First-principles data

strontium lanthanum telluride Sr₃LaTe₄ (space group Cmmm, orthorhombic) | r²SCAN+rVV10 | bulk modulus B: 42 GPa
lanthanum cobalt silicide La₄CoSi (space group P-1, triclinic) | DFT (r2SCAN) | bulk modulus B: 37 GPa
praseodymium nickel boride Pr₂Ni₅B₄ (space group C2/m, monoclinic) | DFT (r2SCAN) | bulk modulus B: 154 GPa
calcium aluminum germanide CaAlGe₂ (space group P-3m1, trigonal) | DFT (r2SCAN) | bulk modulus B: 60 GPa
Ca-Mg-Zn compound CaMg₄Zn (space group Pmma, orthorhombic) | DFT (r2SCAN) | bulk modulus B: 37 GPa
Ba₃AlS₄Cl (space group Pnma, orthorhombic) | r²SCAN+rVV10 | bulk modulus B: 46 GPa
C16H12Cd3N2O16 (space group P-1) | r²SCAN+rVV10 | bulk modulus B: 33 GPa
thallium tantalum sulfide Tl₃TaS₄ (space group I-43m, cubic) | r²SCAN+rVV10 | bulk modulus B: 28 GPa
rubidium cadmium oxide Rb₂CdO₂ (space group Pbcn, orthorhombic) | DFT (r2SCAN) | bulk modulus B: 43 GPa
calcium cobalt phosphide Ca₃Co₄P₄ (space group I-43m, cubic) | DFT (r2SCAN) | bulk modulus B: 124 GPa
Rb₂LiAsO₄ (space group Cmc2₁, orthorhombic) | DFT (r2SCAN) | bulk modulus B: 39 GPa
La-Ni-Pd-Sn compound La₃NiPd₂Sn₃ (space group P-62m, hexagonal) | DFT (r2SCAN) | bulk modulus B: 87 GPa
NdMoBO₆ (space group P2₁/c, monoclinic) | DFT (r2SCAN) | bulk modulus B: 85 GPa
Mg8In2Sn (space group C2/m) | DFT (r2SCAN) | bulk modulus B: 45 GPa
V-Pd-Au compound VPd₄Au (space group Pmmm, orthorhombic) | DFT (r2SCAN) | bulk modulus B: 178 GPa
Zr2RuPdBi2 (space group I-42d) | DFT (r2SCAN) | bulk modulus B: 126 GPa
LaOI (space group P4/nmm, tetragonal) | r²SCAN+rVV10 | bulk modulus B: 32 GPa
Hf3Ti4TaN8 (space group R-3m) | DFT (r2SCAN) | bulk modulus B: 285 GPa
yttrium nickel silicide Y₄Ni₃Si (space group Pmm2, orthorhombic) | DFT (r2SCAN) | bulk modulus B: 80 GPa
HfF₄·3H₂O (space group P2₁/c, monoclinic) | r²SCAN+rVV10 | bulk modulus B: 34 GPa
Ta-W compound TaW₂ (space group I4/mmm, tetragonal) | DFT (r2SCAN) | bulk modulus B: 280 GPa
Sc-Ir-Al compound Sc₃Ir₄Al (space group Pmmm, orthorhombic) | DFT (r2SCAN) | bulk modulus B: 194 GPa
Sc-Nb-Ru compound Sc₅NbRu₆ (space group Immm, orthorhombic) | DFT (r2SCAN) | bulk modulus B: 168 GPa
copper iron chromium selenide CuFeCr₄Se₈ (space group F-43m, cubic) | DFT (r2SCAN) | bulk modulus B: 78 GPa